We ran LC-ωPBE-D3(BJ)/SMD//B3LYP-D4 with no outer waters on the formation of [MoOF2(OH)(H2O)2] and H2O from [MoOF(OH)2(H2O)2] and HF in aqueous solution (remark: not checked against measurements, and ωB97M-V/SMD's mean absolute error on binding constants is 8.1 log units; a structure keeps a stray imaginary mode) and found that its base-10 logarithm of the equilibrium constant at 25 °C is 6.1. When bis(ethylcyclopentadienyl)ruthenium adsorbed on a full inhibitor layer of bis(dimethylamino)dimethylsilane (bound by SiMe2(NMe2)2 → SiC6H17N2* + ½ H2; 2.0 per nm²), less one molecule per cell, on bare Mo(110) (1.54 nm² cell, gas at 10 Pa) is calculated with transition-state theory on r2SCAN+rVV10 (remark: not checked against measurements; with estimated vibrations), the base-10 logarithm of the equilibrium fractional coverage of the intact adsorbate at 250 °C, without reactions is 0.0. We ran rev-vdW-DF2 with spin-orbit coupling on monolayer WSe2 sandwiched between two MoSe2 monolayers in the AbA BaB AbA configuration (atomic planes listed from the bottom, A/B/C for anions, layers strained to share one in-plane unit cell) (remark: not checked against measurements) and found that its contribution of layer 2 from the bottom to the conduction band minimum is 40 % and its contribution of layer 3 from the bottom to the conduction band minimum is 30 %. When gaseous In(CH2SiMe3)Cl (name: chloro(trimethylsilylmethyl)indium) is calculated with ωB97M-V//ωB97X-D3(BJ) (remark: not checked against measurements), the EA (adiabatic) is 2.29 eV. When the etch step (*O)2SiF2 + CF2(g) → (*O)SiF2-CF2-*O (CF2 inserting into the Si-O back bond) on α-quartz SiO2(0001) slab terminated with 9.7 fluorine atoms per nm² (computational cell spanning 1.44 nm² in the surface plane) is calculated with r2SCAN+rVV10 (remark: charges from the smooth valence density), the QTAIM charge of the reacting O atom in the transition state is -1.38 e, the QTAIM charge of the reacting Si atom in the transition state is 3.23 e and the QTAIM charge of the reacting C atom in the transition state is 1.15 e. When rutile TiO2 ((001) film clamped to the lattice of RuO2, space group P42/mnm) is calculated with DFT (PBEsol) (remark: not checked against measurements), the ΔE_strain relative to the unstrained structure is 56.3 meV per formula unit, the mean biaxial stress (negative if compressive) is -11.0 GPa and the biaxial strain (positive = tensile) is -2.77 %. When the etch step *AlBr2 + *Br → AlBr3(g) (the Al is an adatom, and takes Br from the terrace) on Al(111) whose terrace holds 3.6 Br atoms per nm² (simulation cell with a 1.10 nm² cross-section parallel to the surface) is calculated with r2SCAN+rVV10, the ΔZPE of the barrier is -0.01 eV and the zero-point contribution to ΔE_rxn to the separated products is 0.00 eV. We ran BEEF-vdW on rescaled rev-vdW-DF2 geometries on the Ga_Mo defect 1.5 Å beneath the Si-terminated (110) surface of Mo3Si (off-site relaxation of Ga) (remark: the same calculation in rev-vdW-DF2 missed its lab check on pure metals) and found that its ΔE_sub (Ga from GaH3(g) − 3/2 H2(g), Mo to Mo(s)) is -0.66 eV and its ΔE_seg (this site minus the equivalent site at 4.1 Å depth) is -0.81 eV. When an O atom (in a molecule with no bond to the surface; bonded to H and C; accepting 2 H bonds from O, donating an H bond to O) of intact adsorbed EtOH on α-Al2O3 (0001) (hydroxylated, bridging OH: 15.3 nm⁻²) (surface coverage 0.73 nm⁻²) is calculated with HSE06 ΔSCF on r2SCAN+rVV10 geometries (remark: not checked against measurements), the core-level O 1s binding-energy shift (relative to O bonded to H and C in gaseous EtOH) is -2.02 eV. We ran rev-vdW-DF2//r2SCAN+rVV10 on the etch step (*Si)2SiCl2 → the surface without it + SiCl2(g) (SiCl2 leaving; once the site has reacted with 1 HCl) on Si(100)-(2×1) passivated with one H per dimer atom (two per dimer) (simulation cell with a 1.18 nm² cross-section parallel to the surface) (remark: r2SCAN+rVV10 missed its lab check on desorption) and found that its reaction energy including product desorption is 2.99 eV and its energy change on desorption of the gaseous product is 0.41 eV. When a freestanding 0.8 nm thick membrane with (111) surface orientation, made of Co (space group Fm-3m) (at 300 K, for charge transport in the [1-21] direction in a slab of 4 atomic planes) is calculated with DFT (PBEsol) (remark: not checked against measurements; a lower magnetic state may have been missed), the ballistic conductance per unit width for a Fermi level shift of -0.2 eV is 12.4 G₀/nm, the ballistic conductance per unit width for a Fermi level shift of -0.1 eV is 12.0 G₀/nm, the ballistic conductance per unit width for a Fermi level shift of +0.1 eV is 13.7 G₀/nm and the ballistic conductance per unit width for a Fermi level shift of +0.2 eV is 15.1 G₀/nm. When the carbon-depositing step CHC* → CH* + C* on the (111) face of rhodium is calculated with harmonic transition-state theory on RPBE//rev-vdW-DF2, the 200 °C forward rate constant, log10(k/s⁻¹) is 3.6, the 300 °C forward rate constant, log10(k/s⁻¹) is 5.1, the 400 °C forward rate constant, log10(k/s⁻¹) is 6.3 and the log10 of the reverse rate coefficient in s⁻¹ per surface site at 300 °C, for unit coverages of the reacting species is 1.6.